Computed values

When Ge9Si5 [R3m] (biaxial ε_∥ = -0.8%, (0001) plane) is calculated with GFN1-xTB (tight binding), the volume is 23.2 Å^3/atom.